DFT results

Formula, Space group, Theory, Elastic modulus C44 [GPa], Isotropic Poisson ratio (VRH), Longitudinal acoustic velocity (polycrystalline average) [km/s], Transverse sound velocity v_t of the polycrystalline aggregate [km/s], Debye characteristic temperature from elastic data [K]
Y2AgGa, "P4/mmm, No. 123", PET-OMat-S (machine-learned potential), 41.42, 0.331, 3.903, 1.960, 228.3